| Formula | Functional | Remark | Rh-C bond length in the transition state (breaking bond) [Å] | Magnitude of the imaginary frequency at the transition state in the rigid-slab approximation [1/cm] | Total net Bader charge of the adsorbed species in the TS geometry [e] | Zero-point energy correction to the forward activation energy [eV] |
|---|---|---|---|---|---|---|
| scission of surface-bound Rh(CH2CHCH2)(CO)2 into surface-bound Rh(CO)2 and CH2CHCH2 on Rh(100) | rev-vdW-DF2 | it probably has a faster way to split | 3.06 | 156 | -0.37 | -0.05 |